Simulation summary

When orthorhombic SrMgSiO4 (space group Pnma) is calculated with HSE06, the computed min. direct gap is 6.19 eV.
We ran r2SCAN on CrZr31O15N33 (space group P1) and found that its ρ is 5.74 g cm⁻³ and its ΔE vs. competing phases is 34 meV atom⁻¹.
We ran r2SCAN on the (120) facet of tetragonal CaHf4O9 (space group I-4) and found that its specific surface energy is 1.4 J m⁻².
We ran r2SCAN on monoclinic MgBeAl4Si2N8 (space group Pm) and found that its net magnetization is 0.0 μ_B/atom.
When cubic NaTlCu12Al16Th2O48 (space group Fm-3) is calculated with r2SCAN, the bulk modulus B is 230 GPa.
When triclinic Ba16GdSc15O40 (space group P1) is calculated with r2SCAN, the ρ is 5.33 g cm⁻³, the ΔE vs. competing phases is 56 meV atom⁻¹ and the cohesive energy per atom is 6.31 eV per atom.
When cubic HoNi4In (space group F-43m) is calculated with r2SCAN, the ρ is 10.14 g cm⁻³, the ΔE vs. competing phases is -33 meV atom⁻¹ and the total density of states (TDOS) at EF is 0.72 per eV per atom.
When the (310) facet of tetragonal Hf3Ge (space group P4_2/n) is calculated with r2SCAN, the vacuum work function is 3.6 eV.
When trigonal KAl7Si2F30 (space group P-3) is calculated with HSE06, the computed electronic band gap is 9.5 eV.
When Na3Ti14N18 (space group P-31m) is calculated with r2SCAN, the ρ is 4.60 g cm⁻³, the ΔE vs. competing phases is 13 meV atom⁻¹, the cohesive energy per atom is 6.10 eV per atom and the total density of states (TDOS) at EF is 0.25 per eV per atom.
We ran RPBE on Pt2Al (space group Pnma) and found that its Ead of H using RPBE is -0.34 eV, its ΔE_ads(OH) at the RPBE level is -0.29 eV and its RPBE adsorption energy difference ΔE_H − ΔE_OH is -0.05 eV.
We ran r2SCAN on the (0001) facet of trigonal Sc5Hf6N12 (space group P-3m1) and found that its r²SCAN adsorption energy E_ads of molecularly adsorbed H2O is -0.37 eV.